First-principles data

Within DFT-HSE06, BaAl2PbO6 (P4/mmm) (at 1.5 GPa) is found to have a theoretical band gap of 0.00 eV.
Within DFT-PBE, TaCu2Al (P4mm) is found to have a single-crystal elastic constant C13 of 130.2 GPa, a single-crystal elastic constant C33 of 164.5 GPa, a single-crystal elastic constant C44 of 110.5 GPa, a Poisson's ratio νH in the Hill approximation of 0.310, a polycrystalline longitudinal sound velocity of 4.918 km/s and a transverse sound velocity vt of the polycrystalline aggregate of 2.580 km/s.
Within DFT-PBE, tetragonal KGdCr₂O₆ (potassium gadolinium chromium oxide) (No. 123) is found to have a mass per unit volume of 5.911 g cm⁻³, an average nearest-neighbor distance ⟨dNN⟩ of 2.045 Å, a lattice constant a of 3.866 Å, a cell length c of 7.450 Å and a mean Cr-site bond distance (CN = 6) of 1.919 Å.
Sn3Si5 (Pm) was studied in DFT-PBEsol, where its V/N equals 24.9 Å3/atom.
Within DFT-PBEsol, hcp Ni (P63/mmc) (at 4.5 GPa) is found to have a net magnetization of 0.61 Bohr magnetons per atom. In the lab, Ni (fcc, Fm-3m) at ambient pressure shows a saturation moment per atom of 0.604 μB.
monoclinic PdPtTe₂ (palladium platinum telluride) (No. 12) was studied in PBE+D3(BJ), where its D(E) averaged from about 0.2 eV below to about 0.2 eV above EF equals 0.519 states/eV per atom.
2H-BaMnO3 (P63/mmc) (spins ferromagnetic) was studied in DFT-PBEsol, where its formation enthalpy equals -2.35 eV per atom.
Within DFT (LDA), rhombohedral In₃AlPAs₃ (No. 160) (+1.5% isotropic strain within the (0001) plane) is found to have a (0001) out-of-plane strain of -0.887 %.